DFT results

We ran GGA-PBEsol on Zr6MnBi2 (space group P-62m) and found that its volumetric mass density is 8.776 g/cm³, its mean nearest-neighbour (NN) spacing is 2.834 angstrom, its a is 7.844 angstrom, its lattice parameter c is 3.623 angstrom and its average bond length from Bi to its 11 closest atoms is 3.144 angstrom.
When ordered TiMn4Al0.25Ga0.75 (space group P-43m) is calculated with r²SCAN (remark: doubtful: the cells may be in different spin or electronic states, so their differences needn't come from the stated change), the volumetric mass density is 7.318 g/cm³, the mean nearest-neighbour (NN) spacing is 2.480 angstrom, the a is 6.668 angstrom, the average bond length from Al to its 16 closest atoms is 2.790 angstrom and the average bond length from Ga to its 16 closest atoms is 2.795 angstrom.
When ordered Pb5MgTe2.5Se3S0.5 (space group I4mm) is calculated with HSE, the volumetric mass density is 7.451 g/cm³, the mean nearest-neighbour (NN) spacing is 2.963 angstrom, the a is 6.284 angstrom, the lattice parameter c is 36.85 angstrom, the average distance between each S atom and its closest neighbour is 2.488 angstrom and the average distance between each Te atom and its closest neighbour is 2.968 angstrom.
We ran GGA-PBEsol on Cu6BiSbTe8 (space group Amm2) and found that its volumetric mass density is 6.549 g/cm³, its mean nearest-neighbour (NN) spacing is 2.574 angstrom, its lattice parameter c is 12.02 angstrom, its average bond length from Bi to its 4 closest atoms is 2.930 angstrom and its average bond length from Sb to its 4 closest atoms is 2.850 angstrom.
When LiAg4Cu (space group Amm2) is calculated with r²SCAN, the volumetric mass density is 8.670 g/cm³, the mean nearest-neighbour (NN) spacing is 2.777 angstrom, the a is 4.544 angstrom, the unit cell dimension b is 2.858 angstrom, the lattice parameter c is 14.80 angstrom and the average bond length from Ag to its 12 closest atoms is 2.835 angstrom.
When ordered BaY2Se2.5S0.5 (space group C2/m) is calculated with r²SCAN, the volumetric mass density is 5.480 g/cm³, the mean nearest-neighbour (NN) spacing is 2.904 angstrom, the a is 22.38 angstrom, the unit cell dimension b is 4.160 angstrom, the lattice parameter c is 7.266 angstrom and the cell angle beta (conventional cell) is 108.7 deg.
When La4IrRh3Au2 (space group Cm) is calculated with r²SCAN, the volumetric mass density is 10.37 g/cm³, the mean nearest-neighbour (NN) spacing is 2.786 angstrom, the a is 8.007 angstrom, the unit cell dimension b is 7.885 angstrom, the lattice parameter c is 7.626 angstrom and the cell angle beta (conventional cell) is 105.3 deg.
When ordered Hf0.25Zr0.25Ti1.5Ge (space group Amm2) is calculated with r²SCAN, the volumetric mass density is 6.865 g/cm³, the mean nearest-neighbour (NN) spacing is 2.690 angstrom, the a is 5.294 angstrom, the unit cell dimension b is 5.292 angstrom, the lattice parameter c is 14.63 angstrom and the average bond length from Zr to its 5 closest atoms is 2.729 angstrom.
We ran r2SCAN+D3(BJ) on NbV2S6 (space group Cm) and found that its volumetric mass density is 3.921 g/cm³, its mean nearest-neighbour (NN) spacing is 2.383 angstrom, its a is 5.603 angstrom, its unit cell dimension b is 9.704 angstrom, its lattice parameter c is 6.311 angstrom and its cell angle beta (conventional cell) is 107.1 deg.
We ran HSE on ordered BaAl0.5Ga1.5O4 (space group P3) and found that its volumetric mass density is 4.817 g/cm³, its mean nearest-neighbour (NN) spacing is 1.948 angstrom, its a is 5.297 angstrom, its lattice parameter c is 9.062 angstrom, its average bond length from Al to its 4 closest atoms is 1.751 angstrom and its average bond length from Ga to its 4 closest atoms is 1.829 angstrom.
When Au3Sn3BiSb2 (space group P1) is calculated with r²SCAN, the volumetric mass density is 9.901 g/cm³, the mean nearest-neighbour (NN) spacing is 2.766 angstrom, the a is 6.742 angstrom, the unit cell dimension b is 6.854 angstrom, the lattice parameter c is 6.911 angstrom and the average bond length from Sb to its 4 closest atoms is 2.805 angstrom.
We ran r²SCAN on Cd3ZnHg2O6 (space group C2/m) and found that its volumetric mass density is 8.606 g/cm³, its mean nearest-neighbour (NN) spacing is 2.053 angstrom, its a is 5.882 angstrom, its unit cell dimension b is 10.38 angstrom, its lattice parameter c is 5.707 angstrom and its cell angle beta (conventional cell) is 94.91 deg.